formula  symmetry  system  functional  remark  formation energy [eV/atom]
Se<sub>7</sub>O<sub>6</sub>F<sub>30</sub>  R-3  -  DFT-LDA  doubtful: it includes the strain energy of another functional's geometry  -1.6
La<sub>3</sub>Al<sub>15</sub>Zr<sub>5</sub>O<sub>37</sub>  Cc  -  r²SCAN+D3(BJ)  doubtful: the cell isn't fully relaxed  -3.4
AuGaS2  I-42d  -  HSE06 hybrid DFT  -  -0.4
CsRbK4Cl6  C2/m  -  DFT (PBEsol)  -  -2.0
CaHfN2  Imma  P-1 order  DFT (PBEsol)  -  -1.6
Ca<sub>3</sub>Ga<sub>2</sub>O<sub>6</sub>  R-3c  -  SevenNet-0+D3(BJ) (machine-learned potential)  -  -2.4
LaIn<sub>2</sub>  Cmmm  -  DFT (PBEsol)  -  -0.5
Pd<sub>2</sub>CuSn  Pmmm  -  r²SCAN-L  doubtful: it includes the strain energy of another functional's geometry  -0.3
ZrTi<sub>3</sub>Si<sub>3</sub>Ge  Pm  -  r2SCAN meta-GGA  -  -0.8
Mg<sub>2</sub>AgAu<sub>3</sub>Cd<sub>10</sub>  Cm  -  HSE06 hybrid DFT  -  -0.2
CoRh<sub>6</sub>Pt  P4/mmm  -  BEEF-vdW  doubtful: it includes the strain energy of another functional's geometry  0.1
VCo<sub>2</sub>Si<sub>3</sub>  R3m  -  r2SCAN meta-GGA  -  -0.4
ordered Hf<sub>0.2</sub>Ti<sub>0.8</sub>N  I4/mmm  -  r2SCAN meta-GGA  -  -1.9
ZnPbSn<sub>2</sub>O<sub>6</sub>  R3  -  DFT-LDA  doubtful: it includes the strain energy of another functional's geometry  -1.6
ordered Zr<sub>2</sub>In<sub>0.5</sub>Ga<sub>0.5</sub>  C2/m  -  BLYP  doubtful: it includes the strain energy of another functional's geometry  -0.2
La<sub>4</sub>PTe<sub>3</sub>  Cmmm  -  PET-OMat-S (machine-learned potential)  -  -1.6